Calculated properties

crystal; symmetry; theory; transverse sound velocity vt of the polycrystalline aggregate [km s⁻¹]; Debye temperature from elastic wave velocities [K]
Pb11SnAu2Ni6; No. 6; PET-OMat-S (machine-learned potential); 1.397; 164.0
Hg4BeMgS6; No. 8; PET-OMat-S (machine-learned potential); 1.819; 211.8